Calculated properties

tetragonal (P42/nmc) HfO2 with Gd on 3.12% of the cation sites, Sc on 3.12% of the cation sites and compensating vacancies on 1.56% of the O sites, stress-free, one quasi-random Hf30GdScO63 cell by r2SCAN+rVV10 (remark: the tetragonal cell is distorted, and is tetragonal only on average) -> ECN(Gd) 7.6, average bond length of Gd 2.347 Å, ECN(Hf) 6.6, average bond length of Hf 2.134 Å, ECN(Sc) 5.6, average bond length of Sc 2.116 Å
Gd/Ta co-doped tetragonal HfO2 (P42/nmc) with 12.5% Gd and 12.5% Ta on the cation sites, stress-free, one quasi-random Hf24Gd4Ta4O64 cell by r2SCAN+rVV10 (remark: the tetragonal cell is distorted, and is tetragonal only on average) -> ECN(Gd) 7.8, average bond length of Gd 2.344 Å, ECN(Hf) 6.7, average bond length of Hf 2.142 Å, ECN(Ta) 5.0, average bond length of Ta 1.957 Å
Gd-doped m-ZrO2 (P21/c), 6.25 cat% Gd, with 1.56% compensating O vacancies, clamped to the polar phase's (001) plane at +1% biaxial strain, in its own lowest orientation, one quasi-random Zr30Gd2O63 cell by r2SCAN+rVV10 -> ECN(Gd) 6.8, average bond length of Gd 2.304 Å, ECN(Zr) 6.6, average bond length of Zr 2.145 Å, ECN(O) 3.4, average bond length of O 2.151 Å
anatase TiO2:Gd (2 Gd replacing Ti, 1 O vacancy, 12-formula-unit cell), lowest arrangement found, stress-free, space group P1 by r2SCAN+rVV10 (remark: not checked against measurements; the anatase cell is partly reconstructed) -> effective co-ordination number of gadolinium 6.8, maximum Gd displacement from the ideal position 0.86 Å, maximum O displacement from the ideal position 1.33 Å
Gd:Hf0.5Zr0.5O2 in the antipolar Pbca phase, 6.25 cation% Gd, with compensating V_O on 1.56% of O sites, clamped to the polar phase's (001) plane at +3% biaxial strain, in its own lowest orientation, one quasi-random Hf15Zr15Gd2O63 cell by r2SCAN+rVV10 -> ECN(Gd) 6.4, average bond length of Gd 2.313 Å, ECN(Hf) 6.7, average bond length of Hf 2.152 Å, ECN(Zr) 6.6, average bond length of Zr 2.164 Å
tetragonal (P42/nmc) Hf0.5Zr0.5O2:Gd with Gd at a cation-site fraction of 12.5% and compensating V_O at an O-site fraction of 3.12%, clamped to the polar phase's (001) plane at +2% biaxial strain, in its own lowest orientation, one quasi-random Hf14Zr14Gd4O62 cell by r2SCAN+rVV10 (remark: the tetragonal cell is distorted, and is tetragonal only on average) -> ECN(Gd) 7.2, average bond length of Gd 2.370 Å, ECN(Hf) 6.3, average bond length of Hf 2.132 Å, ECN(Zr) 6.3, average bond length of Zr 2.155 Å
polar orthorhombic (Pca21) Hf0.5Zr0.5O2 with Gd on 3.12% of the cation sites and Ta on 3.12% of the cation sites, stress-free, one quasi-random Hf15Zr15GdTaO64 cell by r2SCAN+rVV10 -> ECN(Gd) 6.8, average bond length of Gd 2.286 Å, ECN(Hf) 6.8, average bond length of Hf 2.134 Å, ECN(Zr) 6.7, average bond length of Zr 2.144 Å
antipolar orthorhombic (Pbca) Hf0.5Zr0.5O2 with Gd on 6.25% of the cation sites, Ge on 3.12% of the cation sites and compensating vacancies on 1.56% of the O sites, stress-free, one quasi-random Zr15Hf14Gd2GeO63 cell by r2SCAN+rVV10 -> ECN(Gd) 6.8, average bond length of Gd 2.298 Å, ECN(Hf) 6.6, average bond length of Hf 2.126 Å, ECN(Zr) 6.7, average bond length of Zr 2.144 Å
polar orthorhombic (Pca21) HfO2 with Gd on 6.25% of the cation sites and compensating vacancies on 1.56% of the O sites, stress-free, one quasi-random Hf30Gd2O63 cell by r2SCAN+rVV10 -> ECN(Gd) 6.4, average bond length of Gd 2.290 Å, ECN(Hf) 6.7, average bond length of Hf 2.129 Å, ECN(O) 3.4, average bond length of O 2.134 Å
polar orthorhombic (Pca21) Hf0.5Zr0.5O2 with Gd on 12.5% of the cation sites and Ta on 12.5% of the cation sites, stress-free, one quasi-random Hf12Zr12Gd4Ta4O64 cell by r2SCAN+rVV10 -> ECN(Gd) 6.7, average bond length of Gd 2.286 Å, ECN(Hf) 6.7, average bond length of Hf 2.135 Å, ECN(Zr) 6.7, average bond length of Zr 2.147 Å
6.25 cat.% Gd + 6.25 cat.% Sc co-doped tetragonal Hf0.5Zr0.5O2 (P42/nmc) with compensating O vacancies on 3.12% of O sites, stress-free, one quasi-random Hf14Zr14Gd2Sc2O62 cell by r2SCAN+rVV10 -> ECN(Gd) 7.9, average bond length of Gd 2.343 Å, ECN(Hf) 6.7, average bond length of Hf 2.135 Å, ECN(Zr) 6.7, average bond length of Zr 2.159 Å
(Gd, F)-codoped Pbcn HfO2 with 3.12% of the cations replaced by Gd and 1.56% of the anions by F, stress-free, one quasi-random Hf31GdO63F cell by r2SCAN+rVV10 -> ECN(Gd) 5.7, average bond length of Gd 2.251 Å, ECN(Hf) 5.8, average bond length of Hf 2.081 Å, ECN(O) 2.9, average bond length of O 2.082 Å
Gd:ZrO2 in the antipolar Pbca phase, 6.25 cation% Gd, with compensating V_O on 1.56% of O sites, stress-free, one quasi-random Zr30Gd2O63 cell by r2SCAN+rVV10 -> ECN(Gd) 6.4, average bond length of Gd 2.293 Å, ECN(Zr) 6.7, average bond length of Zr 2.147 Å, ECN(O) 3.4, average bond length of O 2.151 Å
polar orthorhombic (Pca21) ZrO2 with Gd on 6.25% of the cation sites, Sc on 6.25% of the cation sites and compensating vacancies on 3.12% of the O sites, stress-free, one quasi-random Zr28Gd2Sc2O62 cell by r2SCAN+rVV10 (remark: a more distorted form of the stress-free polar phase is lower) -> ECN(Gd) 6.7, average bond length of Gd 2.315 Å, ECN(Zr) 6.5, average bond length of Zr 2.140 Å, ECN(Sc) 6.1, average bond length of Sc 2.125 Å
polar orthorhombic (Pca21) Hf0.5Zr0.5O2 with Gd on 12.5% of the cation sites and compensating vacancies on 3.12% of the O sites, stress-free, one quasi-random Hf14Zr14Gd4O62 cell by r2SCAN+rVV10 -> ECN(Gd) 6.8, average bond length of Gd 2.319 Å, ECN(Hf) 6.5, average bond length of Hf 2.122 Å, ECN(Zr) 6.6, average bond length of Zr 2.143 Å
Hf0.5Zr0.5O2 (polar orthorhombic, Pca2_1) co-doped with Gd on 6.25% and Ga on 6.25% of cation sites, with charge-compensating vacancies on 3.12% of the O sublattice, stress-free, one quasi-random Hf14Zr14Gd2Ga2O62 cell by r2SCAN+rVV10 -> ECN(Gd) 6.8, average bond length of Gd 2.311 Å, ECN(Hf) 6.5, average bond length of Hf 2.123 Å, ECN(Zr) 6.6, average bond length of Zr 2.137 Å
polar orthorhombic (Pca21) HfO2 with Gd on 6.25% of the cation sites, Sc on 6.25% of the cation sites and compensating vacancies on 3.12% of the O sites, stress-free, one quasi-random Hf28Gd2Sc2O62 cell by r2SCAN+rVV10 -> ECN(Gd) 6.6, average bond length of Gd 2.308 Å, ECN(Hf) 6.6, average bond length of Hf 2.125 Å, ECN(Sc) 6.2, average bond length of Sc 2.122 Å
3.12 cat.% Gd + 3.12 cat.% Ga co-doped tetragonal ZrO2 (P42/nmc) with compensating O vacancies on 1.56% of O sites, stress-free, one quasi-random Zr30GdGaO63 cell by r2SCAN+rVV10 -> ECN(Gd) 7.8, average bond length of Gd 2.347 Å, ECN(Zr) 6.6, average bond length of Zr 2.151 Å, ECN(Ga) 4.0, average bond length of Ga 1.883 Å
tetragonal (P42/nmc) ZrO2:Gd with Gd at a cation-site fraction of 18.8% and compensating V_O at an O-site fraction of 4.69%, stress-free, one quasi-random Zr26Gd6O61 cell by r2SCAN+rVV10 (remark: nearer to cubic than to tetragonal) -> ECN(Gd) 7.8, average bond length of Gd 2.351 Å, ECN(Zr) 6.7, average bond length of Zr 2.157 Å, ECN(O) 3.5, average bond length of O 2.183 Å
polar orthorhombic (Pca21) HfO2 with Gd on 12.5% of the cation sites and compensating vacancies on 3.12% of the O sites, (111) film at +2% biaxial strain, one quasi-random Hf28Gd4O62 cell by r2SCAN+rVV10 -> ECN(Gd) 6.7, average bond length of Gd 2.329 Å, ECN(Hf) 6.4, average bond length of Hf 2.131 Å, ECN(O) 3.3, average bond length of O 2.147 Å
polar orthorhombic (Pca21) ZrO2 with Gd on 12.5% of the cation sites, Ge on 6.25% of the cation sites and compensating vacancies on 3.12% of the O sites, stress-free, one quasi-random Zr26Gd4Ge2O62 cell by r2SCAN+rVV10 (remark: the polar phase is strongly distorted) -> ECN(Gd) 6.9, average bond length of Gd 2.322 Å, ECN(Zr) 6.4, average bond length of Zr 2.137 Å, ECN(Ge) 4.4, average bond length of Ge 1.825 Å
polar orthorhombic (Pca21) Hf0.5Zr0.5O2 with Gd on 6.25% of the cation sites and F on 3.12% of the anion sites, stress-free, one quasi-random Hf15Zr15Gd2O62F2 cell by r2SCAN+rVV10 -> ECN(Gd) 6.9, average bond length of Gd 2.283 Å, ECN(Hf) 6.8, average bond length of Hf 2.134 Å, ECN(Zr) 6.7, average bond length of Zr 2.146 Å
polar orthorhombic (Pca21) HfO2 with Gd on 6.25% of the cation sites and compensating vacancies on 1.56% of the O sites, (111) film at -2% biaxial strain, one quasi-random Hf30Gd2O63 cell by r2SCAN+rVV10 -> ECN(Gd) 6.4, average bond length of Gd 2.274 Å, ECN(Hf) 6.7, average bond length of Hf 2.115 Å, ECN(O) 3.4, average bond length of O 2.120 Å
Gd/Ti co-doped o-HfO2 (nonpolar Pbcn, 6.25 cation% Gd, 3.12 cation% Ti, 1.56% of O sites vacant for charge compensation), stress-free, one quasi-random Hf29Gd2TiO63 cell by r2SCAN+rVV10 -> ECN(Gd) 5.9, average bond length of Gd 2.281 Å, ECN(Hf) 5.7, average bond length of Hf 2.076 Å, ECN(Ti) 5.4, average bond length of Ti 1.961 Å
monoclinic (P21/c) HfO2 with Gd on 12.5% of the cation sites, Ce on 6.25% of the cation sites and compensating vacancies on 3.12% of the O sites, stress-free, one quasi-random Hf26Gd4Ce2O62 cell by r2SCAN+rVV10 -> ECN(Gd) 6.6, average bond length of Gd 2.306 Å, ECN(Hf) 6.5, average bond length of Hf 2.122 Å, ECN(Ce) 6.7, average bond length of Ce 2.270 Å
polar orthorhombic (Pca21) ZrO2 with Gd on 12.5% of the cation sites and F on 6.25% of the anion sites, stress-free, one quasi-random Zr28Gd4O60F4 cell by r2SCAN+rVV10 -> ECN(Gd) 7.0, average bond length of Gd 2.305 Å, ECN(Zr) 6.7, average bond length of Zr 2.146 Å, ECN(O) 3.4, average bond length of O 2.154 Å
tetragonal (P42/nmc) ZrO2 with Gd on 12.5% of the cation sites and compensating vacancies on 3.12% of the O sites, stress-free, one quasi-random Zr28Gd4O62 cell by r2SCAN+rVV10 -> ECN(Gd) 7.8, average bond length of Gd 2.361 Å, ECN(Zr) 6.7, average bond length of Zr 2.153 Å, ECN(O) 3.5, average bond length of O 2.173 Å
Gd,Ta co-doped antipolar orthorhombic Pbca Hf0.5Zr0.5O2 with 6.25% Gd and 6.25% Ta on the cation sites, stress-free, one quasi-random Hf14Zr14Gd2Ta2O64 cell by r2SCAN+rVV10 -> ECN(Gd) 6.8, average bond length of Gd 2.291 Å, ECN(Hf) 6.8, average bond length of Hf 2.136 Å, ECN(Zr) 6.8, average bond length of Zr 2.148 Å
monoclinic (P21/c) HfO2 with Gd on 6.25% of the cation sites, Ce on 3.12% of the cation sites and compensating vacancies on 1.56% of the O sites, stress-free, one quasi-random Hf29Gd2CeO63 cell by r2SCAN+rVV10 -> ECN(Gd) 6.7, average bond length of Gd 2.291 Å, ECN(Hf) 6.6, average bond length of Hf 2.126 Å, ECN(Ce) 6.0, average bond length of Ce 2.248 Å
Gd-doped m-Hf0.5Zr0.5O2 (P21/c), 18.8 cat% Gd, with 4.69% compensating O vacancies, stress-free, one quasi-random Hf13Zr13Gd6O61 cell by r2SCAN+rVV10 -> ECN(Gd) 6.6, average bond length of Gd 2.311 Å, ECN(Hf) 6.6, average bond length of Hf 2.127 Å, ECN(Zr) 6.2, average bond length of Zr 2.123 Å
Gd/Ta co-doped tetragonal HfO2 (P42/nmc) with 3.12% Gd and 3.12% Ta on the cation sites, stress-free, one quasi-random Hf30GdTaO64 cell by r2SCAN+rVV10 -> ECN(Gd) 7.7, average bond length of Gd 2.324 Å, ECN(Hf) 6.5, average bond length of Hf 2.135 Å, ECN(Ta) 4.9, average bond length of Ta 1.961 Å
HfO2 (polar orthorhombic, Pca2_1) co-doped with Gd on 12.5% and Si on 6.25% of cation sites, with charge-compensating vacancies on 3.12% of the O sublattice, stress-free, one quasi-random Hf26Gd4Si2O62 cell by r2SCAN+rVV10 (remark: the polar phase is strongly distorted) -> ECN(Gd) 6.8, average bond length of Gd 2.317 Å, ECN(Hf) 6.2, average bond length of Hf 2.113 Å, ECN(Si) 4.0, average bond length of Si 1.661 Å